Relaxed structures from a DFT study of an adlayer of cod on Ir(100)

They can include metastable forms and reference structures, such as a clean host or a free molecule. Learned potentials proposed many of the starting structures, and made any amorphous part.

A slab (C24H36Ir125), relaxed in rev-vdW-DF2 with the first 75 atoms held:
185
Lattice="13.643 0 0 0 13.643 0 0 0 27.5" pbc="T T F"
Ir 0 0 6
Ir 2.729 0 6
Ir 5.457 0 6
Ir 8.186 0 6
Ir 10.914 0 6
Ir 0 2.729 6
Ir 2.729 2.729 6
Ir 5.457 2.729 6
Ir 8.186 2.729 6
Ir 10.914 2.729 6
Ir 0 5.457 6
Ir 2.729 5.457 6
Ir 5.457 5.457 6
Ir 8.186 5.457 6
Ir 10.914 5.457 6
Ir 0 8.186 6
Ir 2.729 8.186 6
Ir 5.457 8.186 6
Ir 8.186 8.186 6
Ir 10.914 8.186 6
Ir 0 10.914 6
Ir 2.729 10.914 6
Ir 5.457 10.914 6
Ir 8.186 10.914 6
Ir 10.914 10.914 6
Ir 1.364 1.364 7.929
Ir 4.093 1.364 7.929
Ir 6.822 1.364 7.929
Ir 9.55 1.364 7.929
Ir 12.279 1.364 7.929
Ir 1.364 4.093 7.929
Ir 4.093 4.093 7.929
Ir 6.822 4.093 7.929
Ir 9.55 4.093 7.929
Ir 12.279 4.093 7.929
Ir 1.364 6.822 7.929
Ir 4.093 6.822 7.929
Ir 6.822 6.822 7.929
Ir 9.55 6.822 7.929
Ir 12.279 6.822 7.929
Ir 1.364 9.55 7.929
Ir 4.093 9.55 7.929
Ir 6.822 9.55 7.929
Ir 9.55 9.55 7.929
Ir 12.279 9.55 7.929
Ir 1.364 12.279 7.929
Ir 4.093 12.279 7.929
Ir 6.822 12.279 7.929
Ir 9.55 12.279 7.929
Ir 12.279 12.279 7.929
Ir 0 0 9.859
Ir 2.729 0 9.859
Ir 5.457 0 9.859
Ir 8.186 0 9.859
Ir 10.914 0 9.859
Ir 0 2.729 9.859
Ir 2.729 2.729 9.859
Ir 5.457 2.729 9.859
Ir 8.186 2.729 9.859
Ir 10.914 2.729 9.859
Ir 0 5.457 9.859
Ir 2.729 5.457 9.859
Ir 5.457 5.457 9.859
Ir 8.186 5.457 9.859
Ir 10.914 5.457 9.859
Ir 0 8.186 9.859
Ir 2.729 8.186 9.859
Ir 5.457 8.186 9.859
Ir 8.186 8.186 9.859
Ir 10.914 8.186 9.859
Ir 0 10.914 9.859
Ir 2.729 10.914 9.859
Ir 5.457 10.914 9.859
Ir 8.186 10.914 9.859
Ir 10.914 10.914 9.859
Ir 1.362 1.372 11.819
Ir 4.099 1.366 11.834
Ir 6.821 1.36 11.807
Ir 9.548 1.355 11.828
Ir 12.29 1.371 11.815
Ir 1.34 4.077 11.835
Ir 4.084 4.088 11.829
Ir 6.808 4.098 11.811
Ir 9.557 4.08 11.808
Ir 12.283 4.097 11.828
Ir 1.37 6.818 11.799
Ir 4.08 6.815 11.797
Ir 6.821 6.829 11.8
Ir 9.558 6.831 11.812
Ir 12.28 6.82 11.822
Ir 1.37 9.554 11.785
Ir 4.086 9.555 11.785
Ir 6.821 9.551 11.807
Ir 9.554 9.554 11.808
Ir 12.278 9.555 11.808
Ir 1.37 12.284 11.79
Ir 4.101 12.29 11.807
Ir 6.839 12.268 11.842
Ir 12.267 12.275 11.818
Ir 9.537 12.268 11.855
Ir 10.934 0.009 13.635
Ir 2.74 2.699 13.638
Ir 10.894 2.721 13.628
Ir 5.452 5.487 13.614
Ir 8.189 5.47 13.601
Ir 10.889 5.457 13.626
Ir 0.025 8.207 13.593
Ir 2.733 8.2 13.616
Ir 5.426 8.18 13.603
Ir 8.173 8.191 13.646
Ir 0.029 10.92 13.607
Ir 2.73 10.915 13.62
Ir 5.429 10.892 13.603
Ir 2.715 13.625 13.628
Ir 13.641 13.62 13.616
Ir 5.477 0 13.671
Ir 8.175 0.025 13.705
Ir 5.484 2.748 13.704
Ir 8.165 2.751 13.658
Ir 2.697 5.45 13.69
Ir 0.009 5.49 13.676
Ir 10.927 8.195 13.686
Ir 8.182 10.854 13.725
Ir 10.927 10.886 13.681
Ir 0.035 2.741 13.826
H 3.03 3.31 15.557
C 7.619 3.101 15.695
C 2.006 5.245 15.741
C 0.588 5.739 15.724
C 7.945 8.621 15.71
C 11.145 8.762 15.748
C 11.153 10.265 15.729
C 6.031 13.533 15.735
H 11.794 2.16 15.814
C 12.624 2.89 15.817
C 6.119 3.048 15.763
H 7.938 4.164 15.773
H 11.406 4.646 15.846
H 0.651 6.841 15.787
H 6.896 8.277 15.826
C 7.985 10.118 15.802
H 12.201 10.61 15.837
C 7.525 13.608 15.76
C 0.271 2.279 15.939
H 5.746 4.086 15.873
H 12.195 8.429 15.873
H 6.946 10.471 15.938
H 5.723 12.474 15.863
H 7.896 12.582 15.856
H 0.24 1.181 15.983
H 2.674 6.011 16.173
H 8.666 6.705 16.239
H 4.12 0.652 16.267
H 9.528 2.47 16.346
C 2.378 3.876 16.308
H 10.335 12.135 16.313
C 12.208 4.187 16.471
C 5.153 0.728 16.647
C 8.803 7.739 16.602
C 8.483 2.304 16.653
C 10.302 11.094 16.677
C 8.251 0.789 16.818
C 1.384 2.828 16.824
C 13.234 5.275 16.793
C 10.316 7.998 16.776
C 5.502 2.204 16.877
H 10.784 7.006 16.884
C 8.848 10.688 16.934
H 9.243 0.328 16.958
H 2.012 1.963 17.097
H 3.11 4.052 17.118
H 12.645 6.162 17.08
H 4.577 2.697 17.208
H 11.699 3.907 17.418
H 8.339 11.566 17.361
H 5.136 0.232 17.641
H 8.346 7.752 17.614
H 6.187 2.28 17.741
H 8.395 2.775 17.655
H 0.161 5.008 17.698
H 10.484 8.508 17.744
H 8.823 9.94 17.745
H 10.819 11.112 17.66
H 7.707 0.612 17.766
H 0.928 3.168 17.77

A slab (C24H36Ir125), relaxed in rev-vdW-DF2 with the first 75 atoms held:
185
Lattice="13.643 0 0 0 13.643 0 0 0 27.5" pbc="T T F"
Ir 0 0 6
Ir 2.729 0 6
Ir 5.457 0 6
Ir 8.186 0 6
Ir 10.914 0 6
Ir 0 2.729 6
Ir 2.729 2.729 6
Ir 5.457 2.729 6
Ir 8.186 2.729 6
Ir 10.914 2.729 6
Ir 0 5.457 6
Ir 2.729 5.457 6
Ir 5.457 5.457 6
Ir 8.186 5.457 6
Ir 10.914 5.457 6
Ir 0 8.186 6
Ir 2.729 8.186 6
Ir 5.457 8.186 6
Ir 8.186 8.186 6
Ir 10.914 8.186 6
Ir 0 10.914 6
Ir 2.729 10.914 6
Ir 5.457 10.914 6
Ir 8.186 10.914 6
Ir 10.914 10.914 6
Ir 1.364 1.364 7.929
Ir 4.093 1.364 7.929
Ir 6.822 1.364 7.929
Ir 9.55 1.364 7.929
Ir 12.279 1.364 7.929
Ir 1.364 4.093 7.929
Ir 4.093 4.093 7.929
Ir 6.822 4.093 7.929
Ir 9.55 4.093 7.929
Ir 12.279 4.093 7.929
Ir 1.364 6.822 7.929
Ir 4.093 6.822 7.929
Ir 6.822 6.822 7.929
Ir 9.55 6.822 7.929
Ir 12.279 6.822 7.929
Ir 1.364 9.55 7.929
Ir 4.093 9.55 7.929
Ir 6.822 9.55 7.929
Ir 9.55 9.55 7.929
Ir 12.279 9.55 7.929
Ir 1.364 12.279 7.929
Ir 4.093 12.279 7.929
Ir 6.822 12.279 7.929
Ir 9.55 12.279 7.929
Ir 12.279 12.279 7.929
Ir 0 0 9.859
Ir 2.729 0 9.859
Ir 5.457 0 9.859
Ir 8.186 0 9.859
Ir 10.914 0 9.859
Ir 0 2.729 9.859
Ir 2.729 2.729 9.859
Ir 5.457 2.729 9.859
Ir 8.186 2.729 9.859
Ir 10.914 2.729 9.859
Ir 0 5.457 9.859
Ir 2.729 5.457 9.859
Ir 5.457 5.457 9.859
Ir 8.186 5.457 9.859
Ir 10.914 5.457 9.859
Ir 0 8.186 9.859
Ir 2.729 8.186 9.859
Ir 5.457 8.186 9.859
Ir 8.186 8.186 9.859
Ir 10.914 8.186 9.859
Ir 0 10.914 9.859
Ir 2.729 10.914 9.859
Ir 5.457 10.914 9.859
Ir 8.186 10.914 9.859
Ir 10.914 10.914 9.859
Ir 1.363 1.369 11.818
Ir 4.101 1.364 11.832
Ir 6.82 1.362 11.809
Ir 9.547 1.356 11.827
Ir 12.297 1.378 11.818
Ir 1.348 4.079 11.836
Ir 4.083 4.087 11.827
Ir 6.809 4.099 11.809
Ir 9.553 4.085 11.804
Ir 12.286 4.095 11.827
Ir 1.369 6.816 11.806
Ir 4.077 6.809 11.801
Ir 6.819 6.828 11.803
Ir 9.557 6.832 11.813
Ir 12.278 6.818 11.822
Ir 1.369 9.555 11.785
Ir 4.085 9.556 11.782
Ir 6.821 9.551 11.805
Ir 9.554 9.555 11.809
Ir 12.278 9.555 11.808
Ir 1.367 12.286 11.789
Ir 4.105 12.289 11.803
Ir 6.839 12.27 11.843
Ir 12.265 12.276 11.819
Ir 9.54 12.271 11.858
Ir 10.936 0.019 13.637
Ir 2.752 2.707 13.631
Ir 10.906 2.724 13.616
Ir 10.892 5.448 13.627
Ir 5.451 5.486 13.617
Ir 8.191 5.47 13.601
Ir 0.021 8.212 13.592
Ir 2.735 8.208 13.609
Ir 5.425 8.182 13.603
Ir 8.171 8.194 13.645
Ir 0.029 10.924 13.608
Ir 2.73 10.919 13.619
Ir 5.428 10.894 13.602
Ir -0.001 13.624 13.617
Ir 2.717 13.624 13.619
Ir 5.476 0.002 13.675
Ir 8.177 0.027 13.703
Ir 5.485 2.749 13.706
Ir 8.168 2.752 13.654
Ir 0 5.487 13.676
Ir 2.693 5.452 13.705
Ir 10.924 8.195 13.687
Ir 8.18 10.855 13.723
Ir 10.926 10.886 13.683
Ir 0.004 2.735 13.84
H 2.805 2.534 15.674
C 7.639 3.104 15.692
C 0.521 5.88 15.711
H 0.458 6.989 15.732
C 7.925 8.627 15.706
C 11.137 10.266 15.733
C 6.041 13.543 15.739
C 6.139 3.054 15.757
H 7.961 4.166 15.77
C 1.985 5.528 15.753
H 6.875 8.286 15.818
C 11.124 8.764 15.751
C 7.969 10.124 15.799
H 12.185 10.609 15.844
C 7.535 13.615 15.76
H 0.769 1.288 15.946
C 0.697 2.384 15.916
H 5.772 4.096 15.863
H 11.527 4.373 15.936
H 12.172 8.429 15.884
H 6.931 10.481 15.932
H 5.73 12.486 15.868
H 7.905 12.587 15.852
H 12.274 2.011 16.045
C 12.991 2.841 15.976
H 2.573 6.421 16.04
H 8.638 6.71 16.243
H 4.136 0.641 16.308
H 9.554 2.454 16.317
H 10.317 12.138 16.312
C 2.019 2.941 16.397
C 8.51 2.304 16.642
C 12.398 4.093 16.568
C 8.777 7.744 16.603
C 5.176 0.738 16.663
C 2.388 4.397 16.681
C 10.285 11.098 16.678
C 8.26 0.794 16.82
H 3.487 4.42 16.763
C 13.24 5.343 16.805
C 10.29 7.999 16.776
C 5.511 2.222 16.874
H 10.754 7.006 16.881
C 8.83 10.691 16.934
H 9.245 0.324 16.976
H 12.528 6.145 17.052
H 4.58 2.718 17.184
H 2.272 2.359 17.308
H 8.321 11.569 17.362
H 11.957 3.794 17.542
H 8.443 2.782 17.642
H 8.319 7.762 17.614
H 5.189 0.25 17.66
H 6.184 2.316 17.746
H 2.022 4.656 17.694
H 0.198 5.201 17.721
H 10.461 8.505 17.747
H 8.805 9.942 17.744
H 10.8 11.118 17.662
H 7.703 0.632 17.763

A slab (C24H36Ir125), relaxed in rev-vdW-DF2 with the first 75 atoms held:
185
Lattice="13.643 0 0 0 13.643 0 0 0 27.5" pbc="T T F"
Ir 0 0 6
Ir 2.729 0 6
Ir 5.457 0 6
Ir 8.186 0 6
Ir 10.914 0 6
Ir 0 2.729 6
Ir 2.729 2.729 6
Ir 5.457 2.729 6
Ir 8.186 2.729 6
Ir 10.914 2.729 6
Ir 0 5.457 6
Ir 2.729 5.457 6
Ir 5.457 5.457 6
Ir 8.186 5.457 6
Ir 10.914 5.457 6
Ir 0 8.186 6
Ir 2.729 8.186 6
Ir 5.457 8.186 6
Ir 8.186 8.186 6
Ir 10.914 8.186 6
Ir 0 10.914 6
Ir 2.729 10.914 6
Ir 5.457 10.914 6
Ir 8.186 10.914 6
Ir 10.914 10.914 6
Ir 1.364 1.364 7.929
Ir 4.093 1.364 7.929
Ir 6.822 1.364 7.929
Ir 9.55 1.364 7.929
Ir 12.279 1.364 7.929
Ir 1.364 4.093 7.929
Ir 4.093 4.093 7.929
Ir 6.822 4.093 7.929
Ir 9.55 4.093 7.929
Ir 12.279 4.093 7.929
Ir 1.364 6.822 7.929
Ir 4.093 6.822 7.929
Ir 6.822 6.822 7.929
Ir 9.55 6.822 7.929
Ir 12.279 6.822 7.929
Ir 1.364 9.55 7.929
Ir 4.093 9.55 7.929
Ir 6.822 9.55 7.929
Ir 9.55 9.55 7.929
Ir 12.279 9.55 7.929
Ir 1.364 12.279 7.929
Ir 4.093 12.279 7.929
Ir 6.822 12.279 7.929
Ir 9.55 12.279 7.929
Ir 12.279 12.279 7.929
Ir 0 0 9.859
Ir 2.729 0 9.859
Ir 5.457 0 9.859
Ir 8.186 0 9.859
Ir 10.914 0 9.859
Ir 0 2.729 9.859
Ir 2.729 2.729 9.859
Ir 5.457 2.729 9.859
Ir 8.186 2.729 9.859
Ir 10.914 2.729 9.859
Ir 0 5.457 9.859
Ir 2.729 5.457 9.859
Ir 5.457 5.457 9.859
Ir 8.186 5.457 9.859
Ir 10.914 5.457 9.859
Ir 0 8.186 9.859
Ir 2.729 8.186 9.859
Ir 5.457 8.186 9.859
Ir 8.186 8.186 9.859
Ir 10.914 8.186 9.859
Ir 0 10.914 9.859
Ir 2.729 10.914 9.859
Ir 5.457 10.914 9.859
Ir 8.186 10.914 9.859
Ir 10.914 10.914 9.859
Ir 4.083 1.35 11.845
Ir 12.257 1.348 11.846
Ir 1.357 1.365 11.812
Ir 9.543 1.361 11.804
Ir 1.362 4.088 11.805
Ir 4.084 4.084 11.798
Ir 6.828 4.106 11.803
Ir 9.555 4.107 11.822
Ir 12.276 4.089 11.822
Ir 1.371 6.825 11.785
Ir 4.094 6.83 11.785
Ir 6.819 6.838 11.815
Ir 9.552 6.823 11.808
Ir 12.278 6.817 11.802
Ir 1.374 9.547 11.78
Ir 9.55 9.538 11.823
Ir 12.275 9.537 11.789
Ir 4.103 9.558 11.786
Ir 6.857 9.568 11.839
Ir 1.371 12.279 11.814
Ir 4.08 12.299 11.839
Ir 6.816 12.284 11.813
Ir 9.542 12.283 11.824
Ir 12.282 12.281 11.805
Ir 6.84 1.341 11.853
Ir 10.906 2.732 13.636
Ir 5.441 2.772 13.602
Ir 8.217 2.774 13.612
Ir 0.022 5.479 13.593
Ir 2.734 5.483 13.603
Ir 5.431 5.459 13.605
Ir 0.027 8.19 13.601
Ir 2.733 8.191 13.62
Ir 5.432 8.194 13.613
Ir 0.003 10.882 13.601
Ir 2.726 10.887 13.614
Ir 5.437 10.898 13.623
Ir 10.964 10.886 13.598
Ir 2.685 0 13.718
Ir 10.94 0.009 13.684
Ir 0.003 2.739 13.691
Ir 2.695 2.742 13.674
Ir 8.172 5.488 13.659
Ir 10.928 5.472 13.698
Ir 8.186 8.163 13.703
Ir 10.932 8.158 13.664
Ir 8.184 10.873 13.713
Ir 0.017 13.631 13.661
Ir 5.466 13.631 13.687
Ir 8.114 0.136 14
H 9.11 11.184 15.205
H 10.524 12.798 15.364
H 6.828 2.093 15.463
C 8.431 12.211 15.457
C 9.469 13.263 15.547
C 7.162 1.061 15.731
C 0.587 2.971 15.747
C 2.088 2.987 15.72
C 7.961 6.018 15.714
C 11.169 7.599 15.715
C 0.512 13.421 15.723
C 5.939 0.198 15.772
H 2.428 4.039 15.818
H 6.91 5.682 15.83
C 11.151 6.098 15.754
C 7.989 7.516 15.771
H 12.22 7.939 15.819
H 0.176 12.369 15.839
C 2.01 13.457 15.785
H 0.246 4.018 15.87
H 12.197 5.757 15.882
H 6.948 7.872 15.898
H 2.373 12.418 15.913
H 5.056 0.751 16.114
H 5.387 11.776 16.086
H 12.254 0.442 16.349
H 8.668 4.109 16.27
H 10.167 1.422 16.417
H 3.969 2.307 16.398
H 10.479 9.494 16.351
C 6.069 12.525 16.535
C 8.805 5.144 16.629
C 7.489 11.928 16.62
C 9.487 0.601 16.7
C 13.295 0.619 16.653
C 2.915 2.165 16.693
C 10.339 8.446 16.665
H 7.383 10.836 16.696
C 13.501 2.143 16.799
C 10.315 5.391 16.815
C 2.627 0.666 16.892
H 12.499 2.59 16.916
C 8.835 8.174 16.857
C 8.081 1.155 16.964
H 10.778 4.405 16.988
H 8.367 9.139 17.105
H 3.569 0.187 17.201
H 8.158 2.212 17.261
H 9.915 0.127 17.604
H 8.336 5.172 17.636
H 7.98 12.252 17.552
H 5.702 12.671 17.569
H 13.382 0.173 17.666
H 2.832 2.652 17.687
H 10.818 8.379 17.665
H 1.959 0.552 17.766
H 7.604 0.637 17.81
H 0.381 2.34 17.756
H 10.471 5.958 17.753
H 8.701 7.551 17.761

A slab (C32H48Ir125), relaxed in rev-vdW-DF2 with the first 75 atoms held:
205
Lattice="13.643 0 0 0 13.643 0 0 0 27.5" pbc="T T F"
Ir 0 0 6
Ir 2.729 0 6
Ir 5.457 0 6
Ir 8.186 0 6
Ir 10.914 0 6
Ir 0 2.729 6
Ir 2.729 2.729 6
Ir 5.457 2.729 6
Ir 8.186 2.729 6
Ir 10.914 2.729 6
Ir 0 5.457 6
Ir 2.729 5.457 6
Ir 5.457 5.457 6
Ir 8.186 5.457 6
Ir 10.914 5.457 6
Ir 0 8.186 6
Ir 2.729 8.186 6
Ir 5.457 8.186 6
Ir 8.186 8.186 6
Ir 10.914 8.186 6
Ir 0 10.914 6
Ir 2.729 10.914 6
Ir 5.457 10.914 6
Ir 8.186 10.914 6
Ir 10.914 10.914 6
Ir 1.364 1.364 7.929
Ir 4.093 1.364 7.929
Ir 6.822 1.364 7.929
Ir 9.55 1.364 7.929
Ir 12.279 1.364 7.929
Ir 1.364 4.093 7.929
Ir 4.093 4.093 7.929
Ir 6.822 4.093 7.929
Ir 9.55 4.093 7.929
Ir 12.279 4.093 7.929
Ir 1.364 6.822 7.929
Ir 4.093 6.822 7.929
Ir 6.822 6.822 7.929
Ir 9.55 6.822 7.929
Ir 12.279 6.822 7.929
Ir 1.364 9.55 7.929
Ir 4.093 9.55 7.929
Ir 6.822 9.55 7.929
Ir 9.55 9.55 7.929
Ir 12.279 9.55 7.929
Ir 1.364 12.279 7.929
Ir 4.093 12.279 7.929
Ir 6.822 12.279 7.929
Ir 9.55 12.279 7.929
Ir 12.279 12.279 7.929
Ir 0 0 9.859
Ir 2.729 0 9.859
Ir 5.457 0 9.859
Ir 8.186 0 9.859
Ir 10.914 0 9.859
Ir 0 2.729 9.859
Ir 2.729 2.729 9.859
Ir 5.457 2.729 9.859
Ir 8.186 2.729 9.859
Ir 10.914 2.729 9.859
Ir 0 5.457 9.859
Ir 2.729 5.457 9.859
Ir 5.457 5.457 9.859
Ir 8.186 5.457 9.859
Ir 10.914 5.457 9.859
Ir 0 8.186 9.859
Ir 2.729 8.186 9.859
Ir 5.457 8.186 9.859
Ir 8.186 8.186 9.859
Ir 10.914 8.186 9.859
Ir 0 10.914 9.859
Ir 2.729 10.914 9.859
Ir 5.457 10.914 9.859
Ir 8.186 10.914 9.859
Ir 10.914 10.914 9.859
Ir 9.544 1.35 11.828
Ir 1.347 1.356 11.834
Ir 4.103 1.367 11.822
Ir 6.819 1.375 11.799
Ir 1.371 4.086 11.807
Ir 6.825 4.107 11.829
Ir 9.545 4.095 11.805
Ir 12.287 4.075 11.821
Ir 1.373 6.823 11.801
Ir 4.091 6.814 11.834
Ir 6.825 6.82 11.808
Ir 9.558 6.82 11.804
Ir 12.287 6.812 11.794
Ir 6.819 9.542 11.82
Ir 9.558 9.55 11.806
Ir 1.364 9.556 11.786
Ir 4.13 9.562 11.818
Ir 12.277 9.561 11.803
Ir 1.359 12.281 11.8
Ir 4.099 12.281 11.79
Ir 6.812 12.282 11.811
Ir 9.547 12.279 11.809
Ir 12.274 12.285 11.806
Ir 12.284 1.353 11.861
Ir 4.086 4.102 11.852
Ir 5.471 2.732 13.627
Ir 8.194 2.735 13.63
Ir 10.89 2.743 13.639
Ir 10.931 5.448 13.607
Ir 0.012 5.478 13.646
Ir 0.001 8.201 13.594
Ir 2.718 8.221 13.6
Ir 10.949 8.179 13.604
Ir 0.009 10.916 13.642
Ir 2.739 10.904 13.594
Ir 8.192 10.896 13.592
Ir 2.732 13.628 13.593
Ir 8.209 0.015 13.655
Ir 0.007 2.748 13.694
Ir 2.707 2.729 13.69
Ir 2.676 5.476 13.714
Ir 5.489 5.475 13.673
Ir 8.215 5.481 13.701
Ir 5.473 8.166 13.703
Ir 8.214 8.17 13.653
Ir 5.451 10.875 13.688
Ir 10.908 10.919 13.685
Ir 0.005 13.575 13.727
Ir 10.91 13.61 13.69
Ir 5.381 0.066 13.773
H 6.111 11.429 15.449
H 7.623 13.052 15.413
C 5.567 12.453 15.522
C 6.568 13.528 15.515
C 0.464 5.826 15.691
C 5.467 6.038 15.729
C 8.579 6.171 15.731
C 8.562 7.674 15.693
C 0.252 11.307 15.706
C 10.735 12.988 15.744
H 0.246 1.656 15.843
C 2.102 2.631 15.751
C 0.605 2.688 15.754
H 4.441 5.661 15.819
C 1.962 5.769 15.784
H 9.64 5.853 15.798
H 0.137 6.886 15.773
C 5.409 7.532 15.773
H 9.612 8.034 15.781
H 1.295 10.943 15.819
C 10.706 11.485 15.75
C 0.237 12.805 15.8
H 2.413 1.575 15.886
H 2.33 6.808 15.89
H 4.352 7.829 15.919
H 9.649 11.174 15.877
H 1.284 13.143 15.919
H 9.702 13.356 15.873
H 6.994 1.89 16.133
H 13.153 9.396 16.227
H 11.568 1.199 16.343
H 3.984 3.447 16.325
H 6.176 4.15 16.348
H 12.185 5.162 16.279
H 7.904 9.565 16.374
H 3.928 11.428 16.4
H 3.705 13.172 16.359
C 6.591 0.961 16.577
C 13.224 5.014 16.62
C 13.028 10.428 16.599
C 4.453 12.384 16.557
C 11.595 0.155 16.7
C 2.945 3.478 16.692
C 6.31 5.196 16.67
C 7.74 8.511 16.661
C 13.476 3.501 16.788
C 7.815 5.461 16.836
C 6.222 8.281 16.82
C 11.517 10.7 16.777
H 5.559 1.191 16.884
H 12.486 3.028 16.89
C 2.527 4.932 16.938
H 5.752 9.27 16.949
H 11.03 9.716 16.884
C 13.046 13.38 16.949
H 8.305 4.488 17.007
H 13.57 0.609 17.372
H 3.398 5.456 17.363
H 8.525 0.807 17.53
H 13.272 5.482 17.626
H 13.487 10.43 17.61
H 11.081 0.169 17.685
H 2.965 2.968 17.679
H 1.775 4.958 17.744
H 5.841 5.258 17.676
H 8.205 8.407 17.664
H 11.358 11.211 17.748
C 7.481 0.561 17.783
H 0.342 3.327 17.757
H 7.981 6.048 17.761
H 6.046 7.743 17.774
H 13.069 12.628 17.757
C 4.924 12.496 18.044
C 7.424 12.75 18.195
C 6.319 11.999 18.302
H 8.388 12.276 18.412
H 4.848 13.545 18.366
H 7.224 1.212 18.639
H 6.432 10.948 18.586
H 4.208 11.932 18.662

A slab (C32H48Ir125), relaxed in rev-vdW-DF2 with the first 75 atoms held:
205
Lattice="13.643 0 0 0 13.643 0 0 0 27.5" pbc="T T F"
Ir 0 0 6
Ir 2.729 0 6
Ir 5.457 0 6
Ir 8.186 0 6
Ir 10.914 0 6
Ir 0 2.729 6
Ir 2.729 2.729 6
Ir 5.457 2.729 6
Ir 8.186 2.729 6
Ir 10.914 2.729 6
Ir 0 5.457 6
Ir 2.729 5.457 6
Ir 5.457 5.457 6
Ir 8.186 5.457 6
Ir 10.914 5.457 6
Ir 0 8.186 6
Ir 2.729 8.186 6
Ir 5.457 8.186 6
Ir 8.186 8.186 6
Ir 10.914 8.186 6
Ir 0 10.914 6
Ir 2.729 10.914 6
Ir 5.457 10.914 6
Ir 8.186 10.914 6
Ir 10.914 10.914 6
Ir 1.364 1.364 7.929
Ir 4.093 1.364 7.929
Ir 6.822 1.364 7.929
Ir 9.55 1.364 7.929
Ir 12.279 1.364 7.929
Ir 1.364 4.093 7.929
Ir 4.093 4.093 7.929
Ir 6.822 4.093 7.929
Ir 9.55 4.093 7.929
Ir 12.279 4.093 7.929
Ir 1.364 6.822 7.929
Ir 4.093 6.822 7.929
Ir 6.822 6.822 7.929
Ir 9.55 6.822 7.929
Ir 12.279 6.822 7.929
Ir 1.364 9.55 7.929
Ir 4.093 9.55 7.929
Ir 6.822 9.55 7.929
Ir 9.55 9.55 7.929
Ir 12.279 9.55 7.929
Ir 1.364 12.279 7.929
Ir 4.093 12.279 7.929
Ir 6.822 12.279 7.929
Ir 9.55 12.279 7.929
Ir 12.279 12.279 7.929
Ir 0 0 9.859
Ir 2.729 0 9.859
Ir 5.457 0 9.859
Ir 8.186 0 9.859
Ir 10.914 0 9.859
Ir 0 2.729 9.859
Ir 2.729 2.729 9.859
Ir 5.457 2.729 9.859
Ir 8.186 2.729 9.859
Ir 10.914 2.729 9.859
Ir 0 5.457 9.859
Ir 2.729 5.457 9.859
Ir 5.457 5.457 9.859
Ir 8.186 5.457 9.859
Ir 10.914 5.457 9.859
Ir 0 8.186 9.859
Ir 2.729 8.186 9.859
Ir 5.457 8.186 9.859
Ir 8.186 8.186 9.859
Ir 10.914 8.186 9.859
Ir 0 10.914 9.859
Ir 2.729 10.914 9.859
Ir 5.457 10.914 9.859
Ir 8.186 10.914 9.859
Ir 10.914 10.914 9.859
Ir 1.362 1.365 11.807
Ir 4.088 1.383 11.805
Ir 6.825 1.363 11.805
Ir 9.551 1.363 11.828
Ir 12.271 1.362 11.821
Ir 1.369 4.089 11.804
Ir 6.81 4.106 11.824
Ir 9.547 4.086 11.812
Ir 12.286 4.075 11.818
Ir 1.365 6.814 11.799
Ir 4.089 6.8 11.831
Ir 6.824 6.826 11.811
Ir 9.55 6.83 11.806
Ir 12.288 6.813 11.786
Ir 6.833 9.547 11.847
Ir 1.367 9.557 11.794
Ir 4.103 9.551 11.816
Ir 9.532 9.559 11.833
Ir 12.281 9.569 11.797
Ir 1.364 12.272 11.8
Ir 4.094 12.268 11.799
Ir 6.823 12.271 11.803
Ir 9.566 12.303 11.832
Ir 12.274 12.278 11.82
Ir 4.088 4.106 11.863
Ir 5.433 0.009 13.606
Ir 5.471 2.709 13.638
Ir 8.165 2.742 13.626
Ir 10.908 2.774 13.636
Ir 10.928 5.46 13.598
Ir 2.715 8.188 13.586
Ir 10.948 8.178 13.597
Ir 13.637 8.187 13.591
Ir 5.457 10.932 13.627
Ir 10.938 10.886 13.63
Ir 0.013 13.631 13.591
Ir 2.736 13.635 13.598
Ir 0.023 2.709 13.7
Ir 2.706 2.719 13.677
Ir 0.004 5.458 13.651
Ir 2.663 5.461 13.728
Ir 5.484 5.476 13.709
Ir 8.209 5.482 13.668
Ir 5.456 8.173 13.669
Ir 8.206 8.163 13.703
Ir 0.038 10.908 13.703
Ir 2.723 10.91 13.672
Ir 8.202 10.964 13.707
Ir 8.148 13.633 13.668
Ir 10.906 13.61 13.81
H 10.412 10.722 15.571
C 10.69 1.098 15.741
H 11.392 1.959 15.719
C 2.143 2.495 15.729
C 0.413 5.648 15.722
C 8.539 6.04 15.709
C 5.338 7.647 15.734
C 2.18 10.793 15.735
C 7.893 13.078 15.72
H 2.519 1.46 15.848
H 8.926 2.293 15.771
C 0.638 2.466 15.76
C 1.913 5.657 15.805
H 9.598 5.715 15.793
H 4.382 5.785 15.841
C 5.411 6.153 15.76
C 8.498 7.543 15.758
C 0.677 10.883 15.768
C 8.431 11.673 15.76
H 6.793 12.982 15.779
H 0.339 1.407 15.888
H 0.032 6.68 15.851
H 2.233 6.708 15.937
H 9.541 7.905 15.86
H 4.28 7.955 15.872
C 11.345 13.475 15.921
H 2.492 9.766 15.993
H 12.44 13.541 15.994
H 0.354 11.879 16.125
H 12.169 4.824 16.224
H 0.342 8.793 16.175
H 7.682 11.004 16.217
H 2.774 12.826 16.217
H 3.993 3.358 16.307
H 6.069 9.556 16.296
H 12.535 9.787 16.334
C 9.814 11.342 16.326
C 9.397 1.505 16.408
H 7.878 4.143 16.375
C 13.616 9.771 16.547
H 4.035 11.613 16.468
C 13.2 4.76 16.616
C 2.952 11.797 16.586
C 2.954 3.369 16.676
C 7.732 5.193 16.675
C 6.176 8.517 16.655
C 8.308 0.488 16.752
C 13.552 3.276 16.833
C 6.223 5.447 16.839
C 10.806 12.388 16.844
C 2.521 4.818 16.933
C 7.668 8.2 16.859
H 7.406 1.087 16.966
H 5.752 4.466 17.013
H 12.606 2.757 17.061
H 8.16 9.146 17.129
H 9.682 10.596 17.133
H 11.679 11.806 17.181
H 9.681 2.04 17.339
H 3.397 5.348 17.338
H 13.161 5.239 17.618
H 2.987 2.855 17.66
H 8.206 5.283 17.675
H 5.694 8.504 17.655
H 8.547 13.612 17.697
H 0.51 3.174 17.756
H 1.79 4.838 17.759
H 6.056 6.024 17.77
H 7.775 7.558 17.753
H 10.41 12.871 17.754
C 0.17 9.835 18.087
C 2.561 11.73 18.088
H 1.55 12.156 18.206
H 13.533 10.847 18.43
H 13.086 9.14 18.539
C 1.551 9.484 18.57
C 2.596 10.325 18.606
H 3.251 12.376 18.655
H 1.704 8.449 18.896
H 3.564 9.947 18.952
